Simulation summary

crystal & system & theory & remark & result \\
\hline
gaseous Si(OEt)4 & name: tetraethoxysilane (TEOS) & binary-encounter-Bethe (BEB) theory on G0W0 levels//ωB97X-D3(BJ) & not checked against measurements & electron kinetic energy at the ionisation cross-section peak (E$_{peak}$) 80 eV \\
initially clean, unterminated 4H-SiC(11-20) after adsorbing 3.7 nm⁻² of Cl & reaction 1/2 Cl2(g) → Cl(surface), 1.07 nm² surface cell & r2SCAN+rVV10 & this method missed its lab check on metals & mean energy of reaction for building up this coverage from zero -2.45 eV; average ΔE of reaction over the coverage range from 1.9 per nm² to the present coverage -2.44 eV \\